Compound  Symmetry  Method  Result
Sn$_4$Se$_3$Cl$_2$  P-3m1, No. 164  r2SCAN+rVV10  mean electron effective mass 0.29 m_e
Rb2Nb2OSe5  P21  r2SCAN  electronic permittivity by r2SCAN 5.73
Li$_3$NbO$_4$  P6$_3$mc, No. 186  r2SCAN  net magnetic moment 0.0 μB/atom
InGaSe$_2$  Pmn2$_1$, No. 31  r2SCAN+rVV10  volume 25 Å³/atom